{"formula": "F at the [1-10]-tilt Σ3 (111) symmetric grain boundary in bcc Mo", "case": "1.45 solute atoms per nm²", "xc": "r²SCAN", "remark": "this method missed its lab check", "minimum segregation energy over all sites, relative to the most stable bulk Mo site (negative if bound) [eV]": -2.43}